DFT results

r2SCAN+U gives Ba3FeGe5O14 [C2] a dE_g/dP of -8.8 meV/GPa, a calculated change in band gap per unit volumetric strain of 0.75 eV, a calculated dE_g^dir/d ln V of 0.96 eV, a relative change in magnetic moment per unit volumetric strain, (dM/M)/(dV/V) of 0.00 and a bulk modulus under hydrostatic loading of 84.9 GPa.
r²SCAN predicts that CuMgO2 [P21/m] has an electron band mass of 2.50 m₀.
r²SCAN gives Li₂BeGeO₄ [I4̄, #82] an electron effective mass in the ab plane of 0.57 m₀ and a c-axis electron effective mass of 0.49 m₀.
r²SCAN predicts that Ba3Cu2O4F2 [I4/mmm] has a dE_g/dP of 3.7 meV/GPa, a calculated change in band gap per unit volumetric strain of -0.35 eV, a calculated dE_g^dir/d ln V of -1.70 eV, a relative change in magnetic moment per unit volumetric strain, (dM/M)/(dV/V) of 0.13 and a bulk modulus under hydrostatic loading of 93.1 GPa.
r²SCAN predicts that MgPd₂Al₃ [P6/mmm, #191] has a shear modulus of 58.9 GPa, an elastic modulus (E) of 151 GPa, a Poisson's ratio σ of 0.28, a mass per unit volume of 5.24 g/cm^3, a bulk modulus under hydrostatic loading of 115 GPa and an A^U of 0.09.
r2SCAN+rVV10 predicts that AuS [C2/m] has a dE_g/dP of -84.5 meV/GPa, a calculated change in band gap per unit volumetric strain of 2.77 eV, a calculated dE_g^dir/d ln V of 0.26 eV and a bulk modulus under hydrostatic loading of 32.8 GPa.
r2SCAN+rVV10 gives CsLiRuCl₆ [P312, #149] a local magnetic moment on Ru of 1.33 Bohr magnetons and a local magnetic moment on Cl of 0.05 Bohr magnetons.
HSE gives NaTl₂GdF₆ [I4/m, #87] a calculated electronic band gap of 5.34 eV.
r²SCAN gives SrCuV₂O₇ [Pnma, #62] a hole effective mass along the b axis of 15 m₀ and a m*_h,∥c of 28 m₀.
r²SCAN predicts that Y₃Pd₂Cu [P2₁/m, #11] has an intensity reflection coefficient at 450 nm of 41 %, an intensity reflection coefficient at 550 nm of 51 %, an intensity reflection coefficient at 633 nm of 55 % and an intensity reflection coefficient at 650 nm of 56 %.
r²SCAN gives Hf₃Cu₄ [I4/mmm, #139] a Hf-5d N(E_F) per eV per Hf atom of 0.55 and a Cu-3d N(E_F) per eV per Cu atom of 0.053.
r2SCAN+rVV10 gives the 121Sb Mössbauer spectrum of InSb3 [P4/nmm] an average isomer shift relative to InSb of -1.80 mm/s.